crystal	case	theory	remark	In 3d core-level binding energy shift relative to the In average in the defect-free film [eV]
a-InGaZnO4 model prepared by cooling at 3 K/ps	In atom (with a share of the trapped electrons; neighbours O at 2.14, 2.22 and 2.29 Å; nearest metal In at 2.98 Å; 1.41 Å from the defect) at an O vacancy (charge 0; the missing O was bonded to 2 In and 1 Ga; nearest metals In at 1.4 Å, In at 2.3 Å, Ga at 2.4 Å, In at 3.1 Å and Zn at 3.2 Å)	HSE06 ΔSCF on r2SCAN geometries	not checked against measurements; a learned potential made the glass	-0.33